Calculations on Sb_Ga (site 1 of 2) in InGaAlP3 (space group Pm, No. 6) (1 out of 4) with LAK (remark: doubtful: it includes the strain energy of another functional's geometry) yield a substitution energy of 3.01 eV.
Calculations on Be_C (site 1 of 2) in graphite (C) (space group P63/mmc, No. 194) (1 out of 48) with r²SCAN+rVV10 (remark: doubtful: the cell's symmetry or starting geometry may have kept it from a lower structure) yield a substitution energy of 5.36 eV.
With PET-OMat-S (machine-learned potential), we obtain for Pt_Al (next to 1 C and 3 N) in Al6C3N2 (space group R-3m, No. 166) (1 out of 24) a substitution energy of 5.19 eV.
With PBEsol+D3(BJ)-ATM, we obtain for Nb substituting for U in UPt2Si2 (space group Fmmm) (1 in 6) (remark: doubtful: it includes the strain energy of another functional's geometry) a substitution energy of 1.02 eV.
With LDA, we obtain for Si_Ge in Rb2CdGe (space group Cmcm, No. 63) (1 out of 8) (remark: doubtful: it includes the strain energy of another functional's geometry) a substitution energy of 0.49 eV.
With r²SCAN+SOC, we obtain for Pb substituting for Bi in Pd2BiO4 (space group P-1) (1 in 4) (remark: doubtful: it includes the strain energy of another functional's geometry) a substitution energy of -0.07 eV.
With r²SCAN+D3(BJ), we obtain for B substituting for Si in reidite (ZrSiO4) (space group I41/a) (1 in 10) (remark: doubtful: it includes the strain energy of another functional's geometry) a substitution energy of 4.71 eV.
With r2SCAN, we obtain for S substituting for Se in CaLaSe2 (space group I41/amd) (1 in 16) a substitution energy of -0.28 eV.
With optB86b-vdW, we obtain for As_Si in CeMo2CSi2 (space group P4/mmm, No. 123) (1 out of 8) (remark: doubtful: it includes the strain energy of another functional's geometry) a substitution energy of 0.16 eV.
Calculations on Pb_Ga (next to 3 N) in Ga4N3As (space group Cm, No. 8) (1 out of 16) with HSE06 (remark: doubtful: it includes the strain energy of another functional's geometry) yield a substitution energy of 3.67 eV.
Calculations on Nb substituting for Zr in Sc3Zr (space group P-6m2) (1 in 9) with PBEsol yield a substitution energy of 0.52 eV.
Calculations on vanadium replacing Si (10-fold site) in Nb5Si3 (space group Fmmm, No. 69) (1 out of 12) with MACE-MPA-0 (machine-learned potential) yield a substitution energy of 2.75 eV.
Calculations on N_P in chalcopyrite ZnSnP2 (space group I-42d, No. 122) (1 out of 16) with r2SCAN yield a substitution energy of 1.29 eV.
Calculations on Ge_Sn in SrMg2SnSi (space group I4mm, No. 107) (1 out of 5) with MACE-MPA-0 (machine-learned potential) yield a substitution energy of -0.07 eV.
Calculations on Zr substituting for Sc in LaScTiIr2 (space group I-4m2) (1 in 5) with PBEsol yield a substitution energy of 0.14 eV.
With vdW-DF-cx, we obtain for Li substituting for Zr (8-fold site) in Zr3GeO8 (space group I-42m) (1 in 6) (remark: doubtful: it includes the strain energy of another functional's geometry) a substitution energy of 11.47 eV.